GGA-PBEsol run on NbMoN2 in P-3m1, -1% uniaxial strain along [0001] finished: DOS near EF (about ±0.2 eV) = 0.394 states/eV per atom
DFT-LDA run on Ag6SbBi in P-6m2, #187, in the Na6SbBi lattice (remark: doubtful) finished: DOS near EF (about ±0.2 eV) = 0.310 states/eV per atom
GGA-PBE run on Hg2BiCl in R3m, #160 finished: DOS near EF (about ±0.2 eV) = 0.202 states/eV per atom
GGA-PBEsol run on cubic rhenium trioxide in Pm-3m, #221 (remark: doubtful) finished: DOS near EF (about ±0.2 eV) = 0.223 states/eV per atom
PBE+D3(BJ) run on Hf2TiSe6 in R-3, +1.2% uniaxial strain along [11-20] (remark: doubtful) finished: DOS near EF (about ±0.2 eV) = 0.129 states/eV per atom
r²SCAN run on Ta3V in Cmmm, #65 finished: DOS near EF (about ±0.2 eV) = 1.385 states/eV per atom, Fermi-surface average of vF = 3.957 10⁵ m/s
GGA-PBEsol run on NaVO2S in P4/mmm, #123, in the NaTaO2S lattice (remark: doubtful) finished: DOS near EF (about ±0.2 eV) = 0.162 states/eV per atom
WC run on SrTl in Pm-3m, #221 finished: DOS near EF (about ±0.2 eV) = 0.610 states/eV per atom, Fermi-surface average of vF = 7.551 10⁵ m/s
LAK run on hexagonal nickel selenide in P6_3/mmc, #194, (0001) biaxial strain, ε = +2% finished: DOS near EF (about ±0.2 eV) = 0.623 states/eV per atom
GGA-PBEsol run on LuFe2B2 in I4/mmm, #139 finished: DOS near EF (about ±0.2 eV) = 0.578 states/eV per atom, spin polarisation in the vicinity of the Fermi level = -17.45 %, highest spin magnetic moment among all atomic sites = 1.461 μ_B
GGA-PBEsol run on TaNbCN in Pmm2, #25 finished: DOS near EF (about ±0.2 eV) = 0.528 states/eV per atom
GGA-PBEsol run on ZrTaC2 in R-3m, -2% uniaxial strain along [0001] finished: DOS near EF (about ±0.2 eV) = 0.276 states/eV per atom, Fermi-surface average of vF = 7.165 10⁵ m/s, strain energy = 6.668 meV/atom, axial stress under uniaxial loading (tensile positive) = -9.061 GPa
TPSS run on Hf3NbN4 in Pm-3m, #221 finished: DOS near EF (about ±0.2 eV) = 0.398 states/eV per atom
AM05 run on PtNiAl2 in Pmn21, -3% biaxial strain in the (100) plane finished: DOS near EF (about ±0.2 eV) = 0.329 states/eV per atom
GGA-PBEsol run on TbAl4 in Imma, #74 finished: DOS near EF (about ±0.2 eV) = 1.630 states/eV per atom, spin polarisation in the vicinity of the Fermi level = -81.67 %, highest spin magnetic moment among all atomic sites = 5.903 μ_B
r²SCAN run on Ga3NPAs in P3m1, #156 finished: DOS near EF (about ±0.2 eV) = 0.065 states/eV per atom
revPBE run on dhcp Mg in P63/mmc, started as P63/mmc (remark: doubtful) finished: DOS near EF (about ±0.2 eV) = 0.460 states/eV per atom, Fermi-surface average of vF = 8.730 10⁵ m/s
GGA-PBEsol run on Cd2AsI in R-3m, #166, (10-10) biaxial strain, ε = -1% finished: DOS near EF (about ±0.2 eV) = 0.234 states/eV per atom, Fermi-surface average of vF = 6.298 10⁵ m/s, strain energy = 1.404 meV/atom, ⟨σ∥⟩ (tension positive) = -0.746 GPa
GGA-PBEsol run on RuPdZnPb in P4mm, #99, (001) biaxial strain, ε = -0.8% finished: DOS near EF (about ±0.2 eV) = 0.441 states/eV per atom, Fermi-surface average of vF = 4.724 10⁵ m/s, strain energy = 1.319 meV/atom, ⟨σ∥⟩ (tension positive) = -1.681 GPa
GGA-PBEsol run on BaCrSb2 in I4/mmm, #139, uniaxial strain ε = -1.6% along [001] finished: DOS near EF (about ±0.2 eV) = 0.774 states/eV per atom, highest spin magnetic moment among all atomic sites = 3.096 μ_B, strain energy = 0.864 meV/atom, axial stress under uniaxial loading (tensile positive) = -0.537 GPa
r²SCAN run on ReNBr in P-6m2, #187 finished: DOS near EF (about ±0.2 eV) = 0.644 states/eV per atom
DFT-LDA run on In2SbBi in P4mm, #99, +2.4% (110) biaxial strain, out-of-plane dimension fixed (remark: doubtful) finished: DOS near EF (about ±0.2 eV) = 0.292 states/eV per atom, strain energy = 8.722 meV/atom
r²SCAN run on Nb3WMo3 in R3m, #160 finished: DOS near EF (about ±0.2 eV) = 0.760 states/eV per atom
r²SCAN run on Ti2MoNbRu4 in Pmmm finished: DOS near EF (about ±0.2 eV) = 0.779 states/eV per atom
r2SCAN+SOC run on CuAu2Sb2 in I4/mmm finished: DOS near EF (about ±0.2 eV) = 0.488 states/eV per atom
DFT-LDA run on ZrTe (zirconium monotelluride) in P-6m2, #187 (remark: doubtful) finished: DOS near EF (about ±0.2 eV) = 0.143 states/eV per atom
GGA-PBEsol run on Fe4CoPd5 in P4/mmm, #123 finished: DOS near EF (about ±0.2 eV) = 0.766 states/eV per atom, spin polarisation in the vicinity of the Fermi level = -62.22 %, highest spin magnetic moment among all atomic sites = 2.907 μ_B
GGA-PBE run on ZrTaCSi in R3m, #160 finished: DOS near EF (about ±0.2 eV) = 0.640 states/eV per atom, Fermi-surface average of vF = 4.072 10⁵ m/s
DFT-LDA run on PdPt2NiSi4 in Pm, #6, P = 4 GPa finished: DOS near EF (about ±0.2 eV) = 0.259 states/eV per atom
PBE+D3 run on Ag6ZnSn in Pmm2, #25, P = 10 GPa finished: DOS near EF (about ±0.2 eV) = 0.308 states/eV per atom
PW91 run on LiPtGa2 in Fm-3m, #225 finished: DOS near EF (about ±0.2 eV) = 0.231 states/eV per atom, Fermi-surface average of vF = 10.71 10⁵ m/s
GGA-PBEsol run on Li2Cd2NP in R3m, #160 finished: DOS near EF (about ±0.2 eV) = 0.057 states/eV per atom